Q: What does HSE06@PBE give for Li2TaNbO6 (C2/m)?
A: The theoretical bandgap is 5.71 eV.

Task: estimate the PBE result for orthorhombic Zn2CdS3 (Cmc21, orthorhombic).
Answer: electron band mass 0.16 mₑ

Q: What does PET-OMat-S (machine-learned potential) give for tetragonal WFeZn2 (P4/mmm, tetragonal)?
A: The C11 is 339.5 GPa, the C12 is 55.40 GPa, the C13 is 107.4 GPa, the C33 is 185.6 GPa and the C44 is 83.97 GPa.

Task: estimate the r²SCAN result for trigonal ordered MoSe0.25Te1.75 (P3m1, trigonal) (remark: doubtful).
Answer: electron band mass 0.82 mₑ

Q: What does TPSS give for monoclinic Ta3WC2N2 (Cm, monoclinic) (-2.4% equibiaxial strain in (100))?
A: The electronic DOS in a window of about ±0.2 eV centered on the Fermi energy is 0.360 states/eV per atom.

Q: What does PBE+U give for orthorhombic CsGdF4 (Pnma, orthorhombic)?
A: The net magnetization is 1.17 Bohr magnetons per atom.

Task: estimate the PBE+D3(BJ) result for HgSiSb2 (R3m).
Answer: volume per atom 29.9 Å3/atom

Q: What does PBE give for PbBr2 (P42/mnm) (-1% biaxial strain in the (001) plane)?
A: The electron band mass is 0.48 mₑ.

Q: What does PBEsol give for HfTi3O8 (P2/m)?
A: The shortest Hf nearest-neighbour distance is 2.037 Å and the maximum first-shell bond length around hafnium is 2.084 Å.

Task: estimate the HSE06@PBE result for a sheet of HfW2S3Se3.
Answer: theoretical bandgap 0.78 eV

Q: What does PBEsol give for an ultrathin sheet of germanous oxide?
A: The VBM depth below vacuum is 5.69 eV.

Task: estimate the PET-OMat-S (machine-learned potential) result for tetragonal ordered Hf0.5Zr0.5O2 (I-4m2, tetragonal).
Answer: bulk elastic modulus 179 GPa

Q: What does GW (G₀W₀@PBE) give for orthorhombic ordered Ge0.5Si0.5O2 (Cmmm, orthorhombic) (+2% equibiaxial strain in (001))?
A: The theoretical minimum vertical band gap is 5.238 eV.

Q: What does PET-MAD-S 1.6 (machine-learned potential) give for orthorhombic ordered In0.75Al0.25P (Amm2, orthorhombic) (+2% uniaxial deformation along [010])?
A: The volume per atom is 24.5 Å3/atom.

Q: What does PBEsol give for orthorhombic ordered Sn0.25Si0.25Ge0.5 (Pmm2, orthorhombic)?
A: The volume per atom is 19.7 Å3/atom.

Q: What does r²SCAN give for an ultrathin sheet of SnSeTe (using the WSeTe cell parameters)?
A: The E_vac − E_F is 5.38 eV.